Calculated properties

PtAsTe [No. 31] / vdW-DF-cx / theoretical electronic band gap 0.0 eV